Formula; Symmetry; System; Method; Remark; Result
layered hexagonal (held flat) Al0.75Sc0.25N with Zn on 6.25% of the cation sites and compensating vacancies on 2.08% of the N sites; -; stress-free, one quasi-random Al33Sc12Zn3N47 cell; r2SCAN+rVV10; not checked against measurements; relative energy with respect to the wurtzite phase 108.4 meV per formula unit
gas-phase reaction Zn(acac)2(CO) → Zn(acac)2 + CO; -; acac: acetylacetonato; r2SCAN-D4//PBE0-D3(BJ); "not checked against measurements; a ligand is only loosely held"; DH_298 (bond dissociation enthalpy) 6.9 kJ/mol
silicon; -; interstitial C atom next to substitutional Zn (C_i–Zn_Si), charge -1, spin 1/2, about C2v symmetry, nucleus: Si with 1 C at 1.80 Å and 3 Si at 2.33 to 2.46 Å, 1.8 Å from the atom with the most spin, mean of 2 alike; hybrid DFT (HSE06); "a lower, rearranged state exists; the isotropic part lacks core polarization"; "²⁹Si a_iso 32.8 MHz; silicon-29 dipolar hyperfine coupling constant (A∥ − A_iso)/2 -0.64 MHz"
HfN; Fm-3m; H trapped at a vacancy of N, H next to 6 Hf; DFT (r2SCAN); rough, from a coarse k-mesh; relaxation volume -0.1 Å^3
scandium trialuminide; Pm-3m; random distribution of interstitial hydrogen, 2.9 per 100 lattice sites, initial site selected by a machine-learning potential; DFT (PBEsol); the interstitials may not be on their most stable site; N(EF) 0.33 states/(eV atom)
nitrogen-on-oxygen substitutional defect in InGaZnO4 (amorphous); -; oxygen position formerly bound to gallium (1.82 Å), zinc (2.01 Å) and indium (2.11 Å); DFT (r2SCAN); "a learned potential made the glass; not checked against measurements, and a related check on crystals missed; a single hole may be bound too weakly; one site in one model"; "charge-state transition level (0/+1) under the CBM 0.63 eV; charge-state transition level (−1/0) under the CBM 0.94 eV; charge-state transition level (0/+1) referenced to the VBM 0.62 eV; charge-state transition level (−1/0) referenced to the VBM 0.31 eV"
bare Ru(0001) surface; -; "reaction RuO4 → RuO3* + O* at a full inhibitor layer of benzenethiol (bound by PhSH → C6H5* + S* + ½ H2; 1.9 per nm²), in-plane cell area 1.57 nm²"; r2SCAN+rVV10; "not checked against measurements; other bonds change too"; reaction energy from the separated reactants to the adsorbed products -4.76 eV
Pt_2/TiN(100) (clean surface); -; unreacted adsorbed state; RPBE; the same calculation in r2SCAN+rVV10 missed its lab check; energy of the heaped or upright form less the flat-lying form 0.27 eV
one Al atom on a free-standing trigonal-prismatic (1H) NbS2 monolayer missing one S atom from its upper face; -; adsorption site on approach from below; rev-vdW-DF2; -; "Bader partial charge of aluminum 1.24 e; Hirshfeld magnetic moment of Al 0.00 μ_B; total magnetic moment 0 μ_B; shortest Al–S interatomic distance 2.44 angstrom; shortest Al–Nb interatomic distance 3.12 angstrom"
reaction MoCp2Cl2* + AlH2* → MoCp2Cl* + AlH2Cl* on Mo(110); -; -; r2SCAN+rVV10//rev-vdW-DF2; "the same calculation in rev-vdW-DF2 missed its lab check; the path may rise further; the barrier may be far too high, as the path may not begin at the reactant's lowest pose; only an estimate, as no saddle converged"; Ea relative to separately adsorbed reactants 0.81 eV
cobalt disilicide; Fm-3m; unsupported (111) film with a thickness of 1.23 nm, made, 12-atomic-layer slab, both surfaces Si-terminated, unrelaxed spacing of 0.77 Å to the subsurface Co layer, ordered O adlayer (8.2 atoms/nm²) on the top surface, T = 300 K, transport along [1-21]; PBEsol on rescaled r2SCAN geometries; not checked against measurements; "ballistic conductance per unit width 11.1 G₀/nm; ballistic Landauer conductance per cross-sectional area G/A 0.699 ×10¹⁵ S/m²; ballistic G/A as a fraction of the bulk value 0.854; σ/σ_bulk in the constant relaxation time approximation with τ = τ_bulk 0.580; G_bal/G_bal,clean along the same crystal direction 0.818"
magnesium aluminate spinel; Fd-3m; interstitial B atom (B_i); DD-RSH-CAM; "a lower state may be missing; the host's gap may be too wide; this method missed its lab check"; "charge-state transition level (+1/+3) referenced to the VBM 6.09 eV; charge-state transition level (+1/+3) under the CBM 3.15 eV; charge-state transition level (0/+1) referenced to the VBM 6.71 eV; charge-state transition level (0/+1) under the CBM 2.52 eV; charge-state transition level (−1/0) referenced to the VBM 7.28 eV; charge-state transition level (−1/0) under the CBM 1.95 eV"
proton dissociation step [Co(NH3)3(H2O)3]^3+ <=> [Co(NH3)3(OH)(H2O)2]^2+ + H^+ in water; -; -; r2SCAN-D4/SMD//B3LYP-D4 with 12 explicit outer waters; "the same calculation in ωB97M-V/SMD missed its lab check; the method's mean absolute error on like measurements is 2.6 log units; a species may have a lower form"; acid dissociation constant (pKa) at 25 °C 1.9
tausonite (strontium titanate); -; Y-for-Sr substitution (Y_Sr); DD-RSH-CAM; -; "nearest-neighbor Y-O distance (charge state +1) 2.28 angstrom; Y off-site displacement, q = +1 0.38 angstrom; nearest-neighbor Y-O distance (charge state 0) 2.33 angstrom; Y off-site displacement, q = 0 0.33 angstrom"
amorphous Si3N4 bearing 4.3 NH2 groups and 4.3 NH groups per square nanometer; -; "surface N atom (bonded to H and Si, and to C of the adsorbate; 0.4 Å below the adsorbate-free surface's top heavy atom) beside reacted MeCHO (inserted into a surface Si-N bond), at a coverage of 0.86/nm²"; r2SCAN+rVV10; "one small patch, and a learned potential made the glass; the surface is metastable, as it has a lower form; other products may be lower"; "N-H bond distance 1.01 angstrom; N-Si bond distance 1.73 angstrom; surface–adsorbate N–C bond length 1.43 angstrom"
monoclinic HfO2; P21/c; Mo on Hf's site, net spin 2 μB at charge -2 and 1 μB at charge -3; DD-r2SCAN; "one charge is never the lowest (negative U); the host also self-traps holes; such values missed their lab check"; vertical emission energy for radiative hole capture at charge state -3 4.82 eV